Computed values

RPBE//rev-vdW-DF2 predicts that CH3CH2O adsorbed on the (0001) surface of ruthenium precovered with 1.3 dmpd per nm² (1.59 nm² cell, dmpd: 2,4-dimethylpentadienyl) (remark: the same calculation in rev-vdW-DF2 missed its lab check on clean surfaces; the clean surface's cell may differ in width) has a coverage-induced change in adsorption energy from the clean surface (positive if weaker) of 0.28 eV.
binary-encounter-Bethe (BEB) theory on G0W0 levels//ωB97X-D3(BJ) gives gaseous C2F5 (name: pentafluoroethyl radical) (remark: not checked against measurements) a total ionization cross section at an incident electron energy of 12 eV of 0.0374 Å², a total ionization cross section at an incident electron energy of 15 eV of 0.139 Å², a total ionization cross section at an incident electron energy of 20 eV of 0.894 Å², a total ionization cross section at an incident electron energy of 30 eV of 3.41 Å², a total ionization cross section at an incident electron energy of 50 eV of 6.49 Å² and a total ionization cross section at an incident electron energy of 70 eV of 7.90 Å².
CCSD(T) with a fixed core hole on r²SCAN+rVV10 geometries gives an N atom (bonded to 3 O) of gaseous nitric acid (HNO3) (isolated molecule) a ΔEB(N 1s) relative to N bound to 3 H in NH3(g) of 8.99 eV.
HSE gives a Cr-on-Ge substitution in rutile GeO2 (charge +1, spin 1/2, about D2h symmetry, nucleus: Ge with 6 O at 1.87 to 1.96 Å, 3.46 Å from the atom with the most spin, mean of 4 alike) an integrated spin magnetization in the atom's Voronoi volume of 0.003 electrons, a l = 0 projected spin population in the atom's PAW sphere of 0.001 electrons, a local p-channel spin population (PAW-sphere projection) of 0.002 electrons and a d contribution to the site's PAW-sphere spin magnetisation of 0.001 electrons.
HSE06 on r²SCAN+rVV10 geometries predicts that antipolar orthorhombic (Pbca) Hf0.5Zr0.5O2 with Al on 3.12% of the cation sites and P on 3.12% of the cation sites (stress-free, one quasi-random Hf15Zr15AlPO64 cell) (remark: not checked against measurements) has a ΔE vs. Pca2_1 of 9.1 meV per formula unit.
HSE gives a F–Zn defect pair (F(i)–Zn(In)) in bixbyite In2O3 (charge -1, spin 1/2, on the In site with 6 O at a mean 2.18 Å, about C1 symmetry, nucleus: O with 3 In at 2.11 to 2.17 Å and 1 Zn at 2.28 Å, 2.63 Å from the atom with the most spin) a ¹⁷O A-tensor eigenvalue of smallest magnitude of -6.45 MHz, an intermediate-magnitude principal value of the ¹⁷O hyperfine tensor of -6.49 MHz, a ¹⁷O HFC principal value Aii (greatest in magnitude) of -43.8 MHz and a core correction A1c to the ¹⁷O Fermi-contact hyperfine coupling of 10.6 MHz.
PBEsol ΔSCF on r²SCAN geometries predicts that C on O's site next to Nb on Zr's site in monoclinic ZrO2 [P21/c] (charge -1, on the O site with 4 Zr at 2.15 to 2.27 Å, atom: O with 2 Zr at 2.02 to 2.04 Å and 1 Nb at 2.28 Å, 2.3 Å from the defect) (remark: such values missed their lab check) has an O 1s core-level shift relative to the same site in the perfect crystal of -0.34 eV and an O 1s XPS chemical shift vs. the mean of all oxygen sites in the defect-free crystal of -0.56 eV.
r²SCAN+rVV10 gives the etch reaction ScF3(s) + 2 CH3COOH(g) → ScF(CH3COO)2(g) + 2 HF(g) of ScF3 (bulk) [Pm-3m] a total reaction energy per atom removed of 3.13 eV.
rev-vdW-DF2 with HSE06 band edges gives a C-on-Bi substitution in Aurivillius-phase Ta2Bi2SrO9 [Cmc21, no. 36] (with the pure elements as reservoirs) (remark: not checked against measurements) a defect formation energy at mid-gap of 1.19 eV and a preferred defect charge q with the electron chemical potential at mid-gap of 1 e.
HSE06 on r²SCAN geometries gives a Ga atom (bonded to 4 O; 3.91 Å from the defect) at interstitial H (charge -1; as H on metal; nearest metals Zn at 1.6 Å, Ga at 1.8 Å, Zn at 2.4 Å, Ga at 3.0 Å and Zn at 3.1 Å) in amorphous Ga-Zn mixed oxide with a molar Ga-to-Zn ratio of 1:1 (remark: such values missed their lab check; a learned potential made the glass; usually not the lowest form at this charge) a quadrupole interaction constant C_Q of the ⁷¹Ga nucleus of -8.0 MHz.
r²SCAN on HSE06 geometries gives a Mg–B defect pair (Mg(Al)–B(Al)) in 2H-AlN (charge +1, spin 1, about Cs symmetry, nucleus: Mg with 4 N at 1.99 to 2.35 Å, part of the defect, 2.88 Å from the atom with the most spin) (remark: the isotropic part lacks core polarization) an isotropic HFCC of magnesium-25 of 3.52 MHz and an axial component b of the ²⁵Mg hyperfine tensor (A∥ = A_iso + 2b) of -0.67 MHz.
r²SCAN gives Pb replacing Al at the Σ7 (321)[-111] symmetrical tilt grain boundary in face-centred cubic Al (one Pb atom per 0.30 nm² of boundary, pulled along its normal at 0 K with the lateral lattice held, 52-site bicrystal 4.9 Å across at its narrowest with boundaries 14 Å apart, strain counted from the clean bicrystal's length, tension positive) (remark: a rearranged structure's, as it has already given way in part) a tensile stress at 9% strain of 3.1 GPa, a tensile stress at 12% strain of 5.1 GPa, a tensile stress at 15% strain of 6.3 GPa, a tensile stress at 15.75% strain of 4.6 GPa, a tensile stress at 16.5% strain of 4.8 GPa and a tensile stress at 18% strain of 5.1 GPa.
rev-vdW-DF2 predicts that Mo(CH2CHCH2)Cp(CO)2 adsorbed on Mo(321) precovered with 6.6 CO per nm² (1.67 nm² cell) (remark: an adsorbate's ring lies on the surface, and has nearly left its metal) has a Bader net charge Q_ads of -2.82 e, a change in work function due to adsorption of -0.22 eV and an ω_max of the adsorbate (harmonic) of 3150 cm^-1.
HSE gives a H–Ca defect pair (H(i)–Ca(Hf)) in monoclinic HfO2 [P21/c, no. 14] (net spin 1 μB at charge 0 and 0 μB at charge -1) (remark: one charge is never the lowest (negative U); such values missed their lab check) an effective phonon energy ħΩ in charge state 0, along the 0/-1 configuration coordinate of 28 meV, a lattice relaxation energy in charge state -1, starting from the relaxed structure of charge state 0 of 1.55 eV, a dimensionless Huang–Rhys coupling constant S for the defect relaxing in charge state -1 from its charge 0 geometry of 46, an effective phonon energy ħΩ in charge state -1, along the 0/-1 configuration coordinate of 30 meV and a PL FWHM (0 K, electron capture, initial charge 0) of 0.62 eV.
r²SCAN predicts that wz-Zn0.67Mg0.33O alloyed with Se at an anion fraction of 2.08% (stress-free, one quasi-random Zn32Mg16O47Se cell, uniform polarization reversal through the layered hexagonal structure) (remark: not checked against measurements) has an energy barrier for polarization reversal of 75.6 meV per formula unit, an E_reversed − E_initial (dopants fixed in place) of 7.5 meV per formula unit and a switched charge density along c divided by two (Ps) of 80.4 μC/cm2.
r²SCAN gives an O atom (bonded to 3 In and 1 Ga; 3.88 Å from the defect) at an O vacancy holding two H (charge +2; as one H on metal and a hydroxyl; the missing O was bonded to 1 In and 2 Ga; nearest metals Ga at 2.0 Å, Ga at 2.1 Å, In at 2.4 Å, In at 3.0 Å and Ga at 3.7 Å) in amorphous In-Ga mixed oxide with a molar In-to-Ga ratio of 2:1 (remark: not checked against measurements; a learned potential made the glass; without the cell's charged background, about 0.2 eV higher per unit of positive charge; with the core hole its sign may differ) an initial-state O 1s core-level shift (CLS) from the mean O binding energy in the defect-free film of 0.43 eV and an initial-state chemical shift of the O 1s XPS binding energy from the same atom's defect-free value of 0.45 eV.
rev-vdW-DF2 on r²SCAN+rVV10 geometries predicts that one triplet O2 molecule in amorphous phase of TiSi2O6 (at one cell's lowest site, centred 2.97 Å from the nearest atom of the undisturbed glass, closest contact O to O 2.94 Å) (remark: not checked against measurements; a learned potential made the glass; the search can miss sites where the gas takes an electron or reacts) has an incorporation energy E_inc (free-gas reference, negative means bound) of -0.24 eV.
rev-vdW-DF2 gives the band of the symmetric C-H stretch of CH3 bonded to Ge (one mode per cell) at the reacting site before the step CH3* + H* → CH4(g) (at two bonded surface atoms (Ge-CH3 and Ge-H)) on otherwise H-saturated Si(110) surface (1.3 nm² cell) a wave number (harmonic) of 2952 cm^-1.
PBEsol on r²SCAN+rVV10 geometries gives an unsupported ultrathin film of alpha-phase Al2O3 (corundum, R-3c) consisting of 8 cation layers parallel to (01-12) (indexed on a 4.8 × 4.8 × 13.0 Å cell, 2×2 cell, bare, doped with 2 Mg for Al and 1 O vacancy per 97 Å² cell, dopants in the outermost cation layer) (remark: not checked against measurements) a solution energy (taking up rock-salt MgO and giving off corundum) of 0.357 eV per Mg and a ΔE_vac(doped) − ΔE_vac(undoped) with ΔE_vac taken as dopant-side face minus far face of -0.46 eV.
binary-encounter-Bethe (BEB) theory on G0W0 levels//ωB97X-D3(BJ) gives gaseous CuI2 (name: copper diiodide) (remark: not checked against measurements) a ⟨σ_ion v⟩ for Maxwellian electrons at kT_e = 2 eV of 6.9e-16 m³/s, a ⟨σ_ion v⟩ for Maxwellian electrons at kT_e = 3 eV of 4.9e-15 m³/s, a ⟨σ_ion v⟩ for Maxwellian electrons at kT_e = 5 eV of 2.7e-14 m³/s and a ⟨σ_ion v⟩ for Maxwellian electrons at kT_e = 10 eV of 1.2e-13 m³/s.
r²SCAN on r²SCAN+rVV10 geometries gives reacted AlEt3 (split into C4H10Al (on Ga and O) and C2H5 (on Ga)) on bare β-Ga2O3(010) (coverage 0.73 per nm²) (remark: the surface is metastable, as it has a lower form; other products may be lower) a ΔE_vac (adsorbate-covered minus adsorbate-free surface) of -0.74 eV.
rev-vdW-DF2//r²SCAN+rVV10 predicts that initially bare cubic TaN(100), after replacing 1.3 N per nm² by 2 O each (0.77 nm² cell) (remark: a rebuilt layer, which a real surface needn't reach; r2SCAN+rVV10's magnetism here may be an artefact; the starting surface has a lower form) has a work function Φ of 4.18 eV and a modification-induced work function change, ΔΦ of 0.66 eV.
r²SCAN gives Ru substituting for Mo at the (114)[1-10] symmetric tilt grain boundary in C11b MoSi2 (most stable site, one solute atom per 0.81 nm²) a distance from the Ru solute to the nearest Si atom of 2.42 Å, a distance from the Ru solute to the nearest Mo atom of 3.06 Å, a QTAIM charge of the Ru solute of -0.88 e, an on-site moment of the Ru solute by Hirshfeld population analysis of 0.00 Bohr magnetons and a Voronoi cell volume of the Ru solute of 13.8 Å3.
transition-state theory on r²SCAN+rVV10 gives the ligand transfer F* + B(CH3)3 → CH3* + BF(CH3)2, which hands CH3 to a top Al atom (originally bonded to 5 F) on amorphous-phase AlF3 (1.39 nm² cell) (remark: this method missed its lab check on barriers; a higher saddle may lie on the way; one site of one small amorphous model) a log10 of the rate of passing over the activation barrier in s⁻¹ per available site, gas reactant at 1 Torr, 150 °C of -5.5, a log10 of the rate of passing over the activation barrier in s⁻¹ per available site, gas reactant at 1 Torr, 250 °C of -4.4, a log10 of the rate of passing over the activation barrier in s⁻¹ per available site, gas reactant at 1 Torr, 350 °C of -3.7, a log10 k_ads→TS (s⁻¹) at 150 °C, adsorbed state as reactant of -0.1, a log10 k_ads→TS (s⁻¹) at 250 °C, adsorbed state as reactant of 2.2 and a log10 k_ads→TS (s⁻¹) at 350 °C, adsorbed state as reactant of 3.8.